Computed values

Q: What does r2SCAN with the RPA's correction give for a neutral Pt vacancy in L12 Pt3Ag (space group Pm-3m)?
A: The formation energy of a neutral Pt vacancy including the random phase approximation correction is 1.27 eV.

Q: What does r2SCAN+D4 give for the (0001) surface of Y4N3 (space group R-3m)?
A: The surface formation energy is 1.38 J/m².

Task: estimate the r2SCAN+rVV10 result for the Li<sub>2</sub>O<sub>3</sub>Zr (001) surface (space group C2/c, monoclinic).
Answer: surface formation energy 0.88 J/m²

Q: What does DFT (PBEsol) give for CaMgSi (space group Pnma, orthorhombic)?
A: The shear modulus G is 42 GPa and the tensile modulus is 99 GPa.